tetragonal SnAg₃Pt₁₂ (space group P4/mmm), on the lattice of Ni12Ag3Sn
functional: PBEsol
⟨dNN⟩: 2.564 Å
mean distance between the platinum site and the 12 closest atoms: 2.572 Å

Ba3Au2Zn2P4 (space group P-3m1), -3% biaxial strain in the (0001) plane, other dimensions held
functional: r2SCAN
⟨dNN⟩: 2.657 Å
shortest Ba nearest-neighbour distance: 3.177 Å
d_max from Ba to its first coordination shell: 3.622 Å

orthorhombic lanthanum titanium trioxide (space group Pnma), +6.75% shear strain between [010] and [001]
functional: r2SCAN
⟨dNN⟩: 2.101 Å
shortest La nearest-neighbour distance: 2.470 Å
d_max from La to its first coordination shell: 2.814 Å

Sc3UCo6Ge2 (space group P3m1), +3% biaxial strain in the (0001) plane, other dimensions held
functional: r2SCAN
⟨dNN⟩: 2.515 Å
shortest Co nearest-neighbour distance: 2.392 Å
d_max from Co to its first coordination shell: 3.026 Å

monoclinic IrSi₂ (space group C2/m), on the lattice of IrGe2
functional: r2SCAN
⟨dNN⟩: 2.499 Å
mean radius of the first coordination shell around the silicon site: 2.649 Å

tetragonal CuAg₉ (space group P4/m), +3% biaxial strain in the (100) plane, other dimensions held
functional: r2SCAN
⟨dNN⟩: 2.860 Å
shortest Ag nearest-neighbour distance: 2.841 Å
d_max from Ag to its first coordination shell: 3.013 Å

tetragonal AuRh₅ (space group P4/mmm), on the lattice of Rh5Ni
functional: PBEsol
⟨dNN⟩: 2.591 Å
mean distance between the gold site and the 12 closest atoms: 2.695 Å

monoclinic ordered In₀.₆Al₀.₄As (space group C2/m), on the lattice of In3Al2P5
functional: r2SCAN
⟨dNN⟩: 2.603 Å
mean distance between the arsenic site and the 6 closest atoms: 2.668 Å

monoclinic Ge₂MnSe₄ (space group C2/m), spins up-up-down
functional: rev-vdW-DF2
⟨dNN⟩: 2.534 Å

FeRh2In (space group P4/mmm), spins up-up-down
functional: PBEsol
⟨dNN⟩: 2.672 Å

orthorhombic AuSi₂ (space group Pbca), +4.5% shear strain between [100] and [001]
functional: r2SCAN
⟨dNN⟩: 2.391 Å
shortest Au nearest-neighbour distance: 2.467 Å
d_max from Au to its first coordination shell: 2.593 Å

cubic AlMo₃ (space group Fm3̄m), on the lattice of Fe3Al
functional: PBEsol
⟨dNN⟩: 2.462 Å
mean distance between the molybdenum site and the 8 closest atoms: 2.462 Å

NpSO₅, freestanding sheet, +1.2% biaxial strain in its plane
functional: PBEsol
⟨dNN⟩: 1.637 Å
z_max − z_min of the atomic positions: 3.308 Å
shortest O nearest-neighbour distance: 1.550 Å
d_max from O to its first coordination shell: 1.750 Å

SeO2 (space group P42/mbc), +4.5% shear strain between [110] and [001]
functional: r²SCAN+D3(BJ)
⟨dNN⟩: 1.695 Å
shortest Se nearest-neighbour distance: 1.639 Å
d_max from Se to its first coordination shell: 1.811 Å

monoclinic ordered Rb₁.₅K₀.₅CuAs (space group Pm), on the lattice of Rb3KCu2P2
functional: HSE06
⟨dNN⟩: 2.892 Å
mean distance between the arsenic site and the 2 closest atoms: 2.330 Å

orthorhombic SnAl₅Pd₃Ru₃ (space group Cmm2), +1% biaxial strain in the (001) plane, other dimensions held
functional: r2SCAN
⟨dNN⟩: 2.603 Å
shortest Al nearest-neighbour distance: 2.561 Å
d_max from Al to its first coordination shell: 3.216 Å